First-principles data

We ran r2SCAN-D4//ωB97X-D3(BJ) on the gas-phase dissociation HfF4(NCMe) → HfF3(NCMe) + F (NCMe: acetonitrile) (remark: not checked against measurements) and found that its 0 K bond dissociation energy is 6.32 eV.
We ran B3LYP-D4/C-PCM on the fourth transition state in the aqueous cleavage of the Si-N bond of Si(NH2)3-NHSi(NH2)3 (a cluster model of silicon nitride) by acid hydrolysis with H3O⁺ (3 further explicit waters, etchant at 1 mol/L, associative path; at this point: 2 H transfers) and found that its Si–N(leaving group) distance is 1.843 Å and its absolute value of the imaginary frequency is 782 cm⁻¹.
When 1,2-ethanedithiol adsorbed on clean (0001) facet of Ru (1.01 nm² cell) is calculated with transition-state theory on rev-vdW-DF2//r2SCAN+rVV10 (remark: this method missed its lab check on desorption), the Arrhenius activation energy Ea,des for desorption of the intact molecule, T = 250 °C is 2.51 eV, the 150 °C rate constant for desorption as the intact molecule, as log10(k/s⁻¹) is -10.7, the 250 °C rate constant for desorption as the intact molecule, as log10(k/s⁻¹) is -5.0, the 350 °C rate constant for desorption as the intact molecule, as log10(k/s⁻¹) is -1.1 and the 450 °C rate constant for desorption as the intact molecule, as log10(k/s⁻¹) is 1.7.
When gaseous GaBrI⁻ (singlet, anion of: bromoiodogallium) is calculated with ωB97X-D3(BJ), the vibrational wavenumber in the harmonic approximation (mode 1 out of 3, lowest first) is 63 cm⁻¹, the vibrational wavenumber in the harmonic approximation (mode 2 out of 3, lowest first) is 165 cm⁻¹ and the vibrational wavenumber in the harmonic approximation (mode 3 out of 3, lowest first) is 203 cm⁻¹.
When cation-codoped polar orthorhombic ZrO2 containing La (12.5% of cation sites) and Nb (12.5% of cation sites) (stress-free, one quasi-random Zr24La4Nb4O64 cell) is calculated with LDA (remark: not checked against measurements; uncertain, as one strain is very soft), the arithmetic mean of the Voigt and Reuss bulk moduli is 182 GPa and the Hill average of the shear modulus, μH is 81 GPa.
When the HF + SnH3(SiH3) reaction yielding SiH3F + SnH4 in water (undissociated molecules at 1 mol/L in pure water, no explicit solvent) is calculated with ωB97M-V/SMD//B3LYP-D4 (remark: checked against only a few measurements; the continuum hydrates HF too weakly), the Gibbs free energy change for the reaction at 25 °C is -91.5 kJ mol⁻¹ and the reaction electronic energy is -84.6 kJ mol⁻¹.
When N_i in 4H-SiC [P63mc, hexagonal] (4H polytype, charge +2, spin 1/2, about Cs symmetry, nucleus: C with 4 Si at 1.84 to 1.90 Å, 3.66 Å from the atom with the most spin, mean of 4 alike) is calculated with DD-PBE0 on HSE06 geometries, the isotropic HFCC for ¹³C is 7.73 MHz, the dipolar ¹³C hyperfine coupling constant T (A∥ = a_iso + 2T) is 2.87 MHz and the net unpaired spin inside the atomic Voronoi polyhedron is 0.025 electrons.
When an isolated pair of neutral Zn and Ge atoms (lowest electronic state found, relative to the separate atoms) is calculated with scalar-relativistic ωB97M-V (remark: not checked against measurements), the pair potential V(r) at r = 0.6 Å is 837.0 eV, the pair potential V(r) at r = 0.7 Å is 484.7 eV, the pair potential V(r) at r = 0.8 Å is 291.4 eV, the pair potential V(r) at r = 0.9 Å is 172.1 eV, the pair potential V(r) at r = 1 Å is 102.6 eV and the pair potential V(r) at r = 1.1 Å is 63.27 eV.
When La_Si in sinoite (Si2ON2) is calculated with r2SCAN (remark: this charge state isn't settled), the QTAIM charge of the La atom with the defect in the +3 charge state is 2.07 e and the QTAIM charge of the La atom with the defect in the +1 charge state is 2.08 e.
When an In atom (bonded to 5 O at 2.06 to 2.22 Å) in amorphous InGaZnO4 (defect-free, quenched sample 2) is calculated with HSE06 on r2SCAN geometries (remark: such values missed their lab check, which had only other elements; a learned potential made the glass), the ¹¹⁵In quadrupole coupling C_Q (eQV_zz/h) is -173 MHz.
When a Cl atom (in Cl4Mo; bonded to Mo; one of 4 alike) of the adsorbed product of the step N-H* + MoCl5 → N-MoCl4* + HCl on β-Si3N4(0001) surface with 6.0 NH2 and 6.0 NH groups per nm² (coverage 0.67 per nm²) is calculated with HSE06 ΔSCF on r2SCAN+rVV10 geometries (remark: its lab check passed, but had no case like this; the product may have lower forms), the EB(Cl 2p3/2) (adsorbate-free surface E_vac = 0, calibrated to one experimental line) is 201.74 eV.
When the dissociative (e,2e) ionization of gas-phase HfCl4(NH3) to NH3⁺ and neutral HfCl4 is calculated with r2SCAN-D4//ωB97X-D3(BJ) (remark: not checked against measurements), the thermodynamic threshold (T = 0 K) is 10.87 eV.
We ran HSE06-D3(BJ)//r2SCAN+rVV10 on the reaction SiH2Cl* → SiHCl* + H* (decomposition of an adsorbed fragment; the group's H moves to a surface Si atom that is three or more bonds from its site, and its Si atom bonds to a surface Si atom that is two bonds from its site) at the two atoms of one dimer (Si-SiH2Cl and Ge-Cl) on otherwise adsorbate-free Si(001)-(2×1) (2.36 nm² cell) (remark: not checked against measurements; a bare dimer is flat rather than buckled in some state) and found that its energy change of the reaction is -0.52 eV and its reaction energy for forming the product at the most favorable site found is -0.81 eV.
When the reaction N2* → 2 N* on Ir(111) precovered with 3.9 NH per nm² (1.03 nm² cell) is calculated with harmonic transition-state theory on rev-vdW-DF2 (remark: this method missed its lab check on clean surfaces' barriers; the layer rearranges into a lower form than its reference; the barrier may be far too high, as the path may not begin at the reactant's lowest pose; counts from the reactant's rearranged layer; the top may be too high, as its layer is in a higher form than the reactant's; the search may have missed a lower arrangement of the layer), the log10(kf/s⁻¹) at 200 °C is -18.1, the log10(kf/s⁻¹) at 300 °C is -12.8, the log10(kf/s⁻¹) at 400 °C is -9.1 and the log₁₀(k_−1/s⁻¹), reverse step, per site with θ = 1 for each reacting adsorbate, T = 300 °C is -8.2.
We ran HSE06 on F_i in a-In-Zn-O (In:Zn = 1:2) (at a site where it rests at charge -1 as a fluoride ion, with F bonded to In at 2.23 Å, Zn at 2.32 Å, In at 2.53 Å, In at 2.56 Å, Fermi level at the conduction band minimum, against ½F2) (remark: a learned potential made the glass; not checked against measurements; one site in one model) and found that its E_form, charge state -1 is -2.92 eV.
We ran r2SCAN + Boltzmann transport with a constant mean free path on cubic In2 Li1 Pd1 [Fm-3m, cubic] (r2SCAN structure) (remark: this method missed its lab check) and found that its ordinary Hall coefficient R0 in the weak-field limit at 295 K (negative for electron-like carriers) is 1.67 ×10⁻¹⁰ m³/C.
When MoO((CH3)3CN) adsorbed on the Mo(110) surface is calculated with RPBE//rev-vdW-DF2 (remark: the same calculation in rev-vdW-DF2 missed its lab check; a ligand is bound by another atom than usual), the energy of formation from Mo(s), CH4(g), NH3(g), H2O(g) and H2(g) is 2.55 eV.
When a H_i-Hf_Zr pair in m-ZrO2 (charge +1, C1 symmetry) is calculated with PBEsol at r2SCAN's lattice, the H–O bond length at the defect is 0.997 Å and the H...O separation between the hydrogen of the defect and the closest acceptor it points towards is 1.889 Å.
We ran r2SCAN+rVV10 on P42/nmc tetragonal ZrO2 containing 6.25% titanium on the metal sites (clamped to the polar phase's (111) plane at +2% biaxial strain, in its own lowest orientation, one quasi-random Zr30Ti2O64 cell) (remark: not checked against measurements; the tetragonal cell is distorted, and is tetragonal only on average) and found that its orientationally averaged ε∞ is 5.11.
We ran r2SCAN+rVV10 on GaF3 adsorbed on the hydroxylated (0001) surface of α-Al2O3, with 15.3 bridging OH groups per nm² (coverage 0.73 per nm², intact) and found that its net atoms-in-molecules (Bader) charge on the adsorbate is -0.16 e and its adsorption-induced change in vacuum level, ΔE_vac is 1.00 eV.
When the gas-phase reaction Al(C2H5)2(dmap) → Al(C2H5)(dmap) + C2H5 (dmap: 1-dimethylamino-2-propoxide) is calculated with PBE0-D3(BJ) (remark: not checked against measurements), the reaction enthalpy at 298 K is 320.6 kJ mol⁻¹ and the entropy of reaction at 298 K and 1 bar is 196 J/(mol K).
We ran PBEsol (partly with r2SCAN force constants) + T-matrix and Boltzmann transport on Pt_Si in diamond cubic Si [Fd-3m, cubic] (charge +1, 1 unpaired electron, no free-carrier scattering, 1e20 defects/cm³) (remark: the same calculation in r2SCAN missed its lab check on dopants that give free carriers; leaves out scattering by the defect's spin or reorientation; rough, as its electronic state depends on the k-points) and found that its lattice thermal conductivity at room temperature with a boundary scattering length of 20 nm is 10.4 W/(m K), its lattice thermal conductivity at room temperature with a boundary scattering length of 100 nm is 17.2 W/(m K) and its lattice thermal conductivity at room temperature with a boundary scattering length of 1000 nm is 22.6 W/(m K).
When the I dissociation step SiI3OC(CH3)(CHC(CH3)(O))(ad) → SiI2OC(CH3)(CHC(CH3)(O))(ad) + I(ad) on the Si-terminated IrSi(011) slab (bulk cell with b < a < c) is calculated with rev-vdW-DF2 (remark: the barrier may be too low, as DFT didn't follow the whole path), the transition-state Si–I bond length for the bond being broken is 3.33 Å, the imaginary frequency of the transition state (magnitude, rigid slab) is 23 cm⁻¹, the Q_ads^TS (Bader, net) is -1.77 e and the zero-point energy correction to the forward activation energy is -0.03 eV.
We ran RPBE//rev-vdW-DF2 on Al(CH3)2Br* dissociation to Al(CH3)Br* + CH3* on Al3Ta(110)-Al (remark: no saddle was found on the path; the top lies below the separated reactants or products) and found that its proposed-path barrier height above the adsorbed initial state is -0.01 eV and its peak energy of the proposed reaction pathway with respect to the gaseous reactant is -0.65 eV.